formula  case  theory  remark  height of P above the clean surface's top atoms [Å]  distance from P to the nearest Si [Å]  distance from P to the nearest Zr [Å]  Bader charge of P [e]
interstitial P atom beneath the ZrSi2(021) surface with Si termination  axes c < a < b, 1.6 P atoms/nm², most stable site up to 2.58 Å deep  rev-vdW-DF2  a whole plane shifted sideways, so it may depend on the slab's size; metastable, as a structure with a displaced host atom lies over 1 eV lower  -2.75  2.28  2.48  -1.47